DFT results

Within LAK, TlCu6S4 [#139] (crystal structure from r2SCAN) is found to have an areal ballistic conductance for transport normal to the (001) plane of 0.0900 ×10¹⁵ S/m², an areal ballistic conductance for transport normal to the (100) plane of 0.265 ×10¹⁵ S/m², an areal ballistic conductance for transport normal to the (110) plane of 0.234 ×10¹⁵ S/m², an areal ballistic conductance for transport normal to the (101) plane of 0.262 ×10¹⁵ S/m² and an areal ballistic conductance for transport normal to the (111) plane of 0.233 ×10¹⁵ S/m². Within HSE06 on r²SCAN geometries, an O atom (neighbours Ga at 1.82 Å (which has 4 O), Zn at 1.95 Å (4 O), In at 2.09 Å (3 O); 2.6 Å from the defect) at an O vacancy (charge 0; the missing O was bonded to 1 In and 3 Zn; nearest metals In at 1.4 Å, Zn at 1.7 Å, Zn at 2.1 Å, Zn at 2.4 Å and Ga at 3.7 Å) in InGaZnO4 (amorphous, quench rate = 270 K/ps) (remark: such values missed their lab check; a learned potential made the glass; the sign means little, as η is near 1) is found to have a NQCC C_Q for ¹⁷O of -5.67 MHz and a quadrupole asymmetry parameter η of 0.90. Within rev-vdW-DF2, adsorbed O atom on O-precovered Ir(211), precoverage 7.7 × 10¹⁴ cm⁻² (surface cell area 1.82 nm²) is found to have a minimum adsorbate–surface O–Ir distance of 2.02 Å. Within r²SCAN, C incorporated on the N sublattice in beta-silicon nitride (charge -1, Cs symmetry, local vibrational mode: the only one) (remark: may lie within the host's longitudinal optical band) is found to have a mode frequency (harmonic) of 1177 cm^-1, a vibrational frequency in the harmonic approximation with the defect's C labelled as ¹³C rather than ¹²C of 1145 cm^-1 and a harmonic LVM frequency ω with one ³⁰Si instead of ²⁸Si at a distance of 1.73 Å from the defect C atom of 1174 cm^-1.